| Compound | Symmetry | Case | Theory | Remark | Result |
|---|---|---|---|---|---|
| tetragonal Ni3IrHf2Si4 | P-4m2, #115 | substitutional Zr on the Hf site, 1 of 8 replaced | DFT (r2SCAN) | - | a-axis length 3.742 Å; unit-cell edge length c 9.836 Å; average bond length at the dopant site (16 nearest neighbors) 2.982 Å; change in average atomic volume 0.159 % |
| HfTi2Te4Se2 | C2/c | - | r2SCAN+D3(BJ) | - | Se–neighbour distance averaged over the 3 closest atoms 2.587 Å; Te–neighbour distance averaged over the 3 closest atoms 2.806 Å |
| CsSnSb | P3m1 | Se substituting for Sb, 1 in 9 | r2SCAN+D3(BJ) | - | theoretical HOMO-LUMO gap 0.000 eV |
| monoclinic Zn2Ni4Y2La (010) | C2/m, #12 | t_film = 4.1 Å | DFT (PBEsol) | doubtful | near-Fermi-level density of states (DOS, window half-width ≈ 0.2 eV) 0.688 states/eV per atom |
| tetragonal MnMoTa2 (110) | P4/mmm, #123 | t_film = 6.6 Å | MACE-MPA-0 (machine-learned potential) | - | γ_surf 2.60 J m-2 |
| triclinic UBa2Na2O2S4 | P-1, #2 | - | DFT (PBEsol) | - | theoretical widest DOS gap near the Fermi level EF 1.305 eV; theoretical HOMO-LUMO gap 1.305 eV |
| scheelite hafnium germanate | - | substitutional Cu on the Hf site, 1 of 8 replaced | hybrid DFT (HSE06) | doubtful: it includes the strain energy of another functional's geometry | substitution energy E_sub 14.39 eV |
| monoclinic PoHgSe2 | C2/m, #12 | - | PET-MAD-S 1.6+D3(BJ) (machine-learned potential) | - | enthalpy of formation -0.16 eV per atom |